Computed values

a free-standing (001) film of 6 cation layers cut from monoclinic (P21/c) Hf0.5Zr0.5O2, Hf and Zr in alternate planes, 2×1 cell, bare, doped with 2 Y for Hf and 1 O vacancy per 53 Å² cell, dopants in the outermost cation layer at the face with the lower vacuum level before doping by PBEsol on r2SCAN+rVV10 geometries (remark: not checked against measurements) -> solution energy (taking up bixbyite Y2O3 and giving off monoclinic HfO2) -0.238 eV per Y, change on doping in the vacuum-level step (face with the higher vacuum level before doping minus face with the lower vacuum level before doping) 0.68 eV
a free-standing (0001) film of 7 cation layers cut from wurtzite (P63mc) AlN, 2×2 cell, with 3 × (OH⁻ added on the positive face and H⁺ added on the negative face), doped with 1 Y for Al per 33 Å² cell, dopants in the outermost cation layer at the polarization's negative face by one-shot HSE06 on r2SCAN+rVV10 orbitals and geometries (remark: not checked against measurements; includes a lasting rearrangement of the host) -> solution energy (taking up rock-salt YN and giving off wurtzite AlN) 2.565 eV per Y